Ga<sub>2</sub>In<sub>3</sub>P<sub>7</sub>Tl<sub>2</sub> in #160 was studied in hybrid DFT (HSE06), where its formation energy equals -0.21 eV/atom.
Ga<sub>2</sub>Hf<sub>5</sub>N<sub>2</sub>Zr in #38 was studied in WC (remark: doubtful: it includes the strain energy of another functional's geometry), where its formation energy equals -1.21 eV/atom.
AgAu<sub>2</sub>Sn<sub>2</sub> in #156 was studied in LAK (remark: doubtful: it includes the strain energy of another functional's geometry), where its formation energy equals 0.07 eV/atom.
Within rev-vdW-DF2, AgCl<sub>2</sub>Cs in #129 is found to have a formation energy of -1.38 eV/atom.
Within r²SCAN+rVV10, BaISe in #71 (remark: doubtful: it includes the strain energy of another functional's geometry) is found to have a formation energy of -1.98 eV/atom.
SrZn2O3 in Immm was studied in RPA@r²SCAN, where its formation energy equals -2.14 eV/atom.
CaCu<sub>2</sub>O<sub>4</sub>Si in #121 was studied in DFT (r2SCAN), where its formation energy equals -2.04 eV/atom.
Within SevenNet-0 (machine-learned potential), Al<sub>2</sub>Ga<sub>3</sub>N<sub>6</sub>Tl in #156 is found to have a formation energy of -0.51 eV/atom.
Pd2PtTe3Se3 in R3 was studied in DFT (r2SCAN), where its formation energy equals -0.36 eV/atom.
Within DFT-PBEsol, Ni<sub>2</sub>SbSn in #166 is found to have a formation energy of 0.02 eV/atom.
Cl<sub>2</sub>LiO<sub>4</sub>Sb<sub>3</sub> in #38 was studied in r²SCAN+rVV10, where its formation energy equals -1.55 eV/atom.
Within WC, SrPbSe2 in R-3m (remark: doubtful: it includes the strain energy of another functional's geometry) is found to have a formation energy of -1.28 eV/atom.